MS0 gives BaHSI (P63mc) a calculated minimum vertical band gap of 4.550 eV.
HSE06 gives calcium pyrotantalate (P-1, #2) (using the Ca2V2O7 cell parameters) a calculated minimum vertical band gap of 5.868 eV.